At the r2SCAN+rVV10 level, adsorbed N2O on Si(110):H with every surface Si site bearing one H (coverage 0.80 × 10¹⁴ cm⁻², molecular state) (remark: not checked against measurements; at best metastable, as a reacted form is lower in r2SCAN+rVV10) shows an adsorbate binding energy E_b (more negative = stronger binding) of -0.15 eV.
At the HSE06-D3//r2SCAN+rVV10 level, Co(MeCp)2 adsorbed on α-cristobalite SiO2(101) with 4.9 single silanols per nm² (coverage 0.61 × 10¹⁴ cm⁻², molecular state) (remark: the same calculation in r2SCAN+rVV10 missed its lab check) shows an adsorbate binding energy E_b (more negative = stronger binding) of -0.84 eV.
At the optB88-vdW//rev-vdW-DF2 level, chd adsorbed on Si/Ti-terminated C54-TiSi2(131) (axes a < b < c) (chd: 1,3-cyclohexadiene) (remark: the same calculation in rev-vdW-DF2 missed its lab check) shows an adsorption energy ΔE_ads (exothermic negative) of -1.79 eV and a ΔE_form (ref. CH4(g) and H2(g)) of 4.71 eV.
At the RPA@PBEsol//r2SCAN+rVV10 level, H2S adsorbed on bare Cu2O(111) (coverage 0.81 per nm², intact) (remark: distant slab atoms move, so it may depend on the cell's size; the surface is metastable, as it has a lower form) shows an adsorbate binding energy E_b (more negative = stronger binding) of -1.09 eV.
According to rev-vdW-DF2, SiH3N(CH3)2 on Mo(321) (remark: this method missed its lab check; some starts fell apart, so it may be short-lived) has an adsorption energy ΔE_ads (exothermic negative) of -2.99 eV and an E_form using CH4, NH3, SiH4 and H2 gases as references of -1.36 eV.
According to r2SCAN+rVV10, adsorption system of SiH2 on hydroxylated HfO2(-111) (monoclinic phase), 2.3 terminal and 2.3 bridging OH nm^-2 (coverage 0.76 × 10¹⁴ cm⁻², molecular state) (remark: not checked against measurements) has an adsorbate binding energy E_b (more negative = stronger binding) of -2.65 eV.
According to r2SCAN+rVV10, HfBr4/β-Si3N4(0001) with 6.0 NH2 and 6.0 NH per nm² (coverage 0.67 × 10¹⁴ cm⁻², molecular state) (remark: not checked against measurements) has an adsorbate binding energy E_b (more negative = stronger binding) of -1.29 eV.
At the r2SCAN+rVV10 level, atomic N adsorbed on bare Ir(111) (coverage 0.98 per nm²) (remark: this method missed its lab check) shows an adsorbate binding energy E_b (more negative = stronger binding) of -5.07 eV and an adsorption energy relative to ½ N2 of -0.27 eV.